an adatom of In on free-standing monolayer 2H-WSe2 | HSE06 hybrid DFT (remark: such sites, shapes and spins missed their lab check) | μ_spin, net, at charge +1 0.0 μB | nearest-neighbor In–Se distance in charge state +1 3.08 Å | In atom height h relative to the outer atomic plane of the sheet at charge +1 2.40 Å | Bader charge on In (q = +1) 0.75 e | μ_spin, net, at charge 0 1 μB | nearest-neighbor In–Se distance in charge state 0 3.02 Å